Calculated properties

- monoclinic SnAg₃Te₃ (001) surface (space group P2₁/c): r²SCAN+rVV10 ionization potential (IP) 5.20 eV
- monoclinic PtSc₄Te (space group P2₁/m): r2SCAN meta-GGA volume 21.9 A^3/atom
- hexagonal Al₂Mo (112̄1) surface (space group P6₂22): r2SCAN meta-GGA E_vac − EF 4.53 eV
- hexagonal AlAcSr (112̄2) surface (space group P6₃/mmc): r2SCAN meta-GGA E_vac − EF 2.49 eV
- tetragonal ordered Mg₀.₇₅Cd₀.₂₅Te (space group P4̄m2), Na interstitial defect (Naᵢ): r²SCAN+rVV10 change in cell volume induced by one extra sodium atom 22.2 Å^3, Δμ_tot of the cell upon incorporation of a single Na atom 0.00 μB
- ε-Fe₃Ge: r2SCAN meta-GGA energy cost of the most favourable interchange of two atoms of different species 1.61 eV
- hexagonal Tl₂S₃ (space group P6₁): r2SCAN meta-GGA volume 28.3 A^3/atom
- perovskite TaThN₃: r2SCAN meta-GGA E_f -1.49 eV/atom
- trigonal NiLaTeO₆ (space group P312): r2SCAN meta-GGA calculated density 5.91 g/cm³, E_hull (compound itself excluded from the hull) -35 meV per atom, cohesive energy per atom 5.03 eV/atom
- orthorhombic Nb₈LaO₁₄ (110) surface (space group Pbam): the study of adsorption in HSE06 (starting from r²SCAN's structures) HSE06 ΔE_ads(H) -0.99 eV
- rhombohedral SnZrO₃ (space group R3̄), Cr substituting for Sn (Cr_Sn): the study of a defect in HSE06 (with r²SCAN+rVV10's lattice and size correction) donor level below the CBM (HSE06) 1.52 eV, HSE06 defect acceptor level above the VBM 2.21 eV, HSE06 trap depth of the deepest defect level, relative to the nearest band edge 1.46 eV
- Ca6Al7O16 (space group I-43d): a search for hops corrected in HSE06 (with a learned potential, which alone relaxed some or all structures) Em (Cu_i, lowest-barrier path, HSE06) 2.327 eV